DFT results

Task: estimate the HSE result for SrBaNa₂B₂O₆ (Cm) ((100) in-plane biaxial strain of -1%).
Answer: longest distance from Ba to its first shell of neighbours 3.391 Å and strain normal to the (100) plane 0.662 %